When a vacant C site near the SiO₂/4H-SiC interface, SiO₂ on both polar faces (6.4 Å beneath the SiO₂-covered (0001) Si face of 4H-SiC, interface 1, site coordinated to 4 Si) is calculated with HSE06 (remark: one site in one model; this method missed its lab check; includes rebonding), the vertical level above valence band of 4H-SiC (charge -1 to -2) is 3.43 eV, the relaxation energy after the vertical transition (charge -1 to -2) is 0.67 eV, the vertical level above valence band of 4H-SiC (charge -2 to -1) is 2.13 eV, the relaxation energy after the vertical transition (charge -2 to -1) is 0.62 eV and the mass-weighted displacement ΔQ between the charge states (-1/-2) is 6.3 amu^½ Å.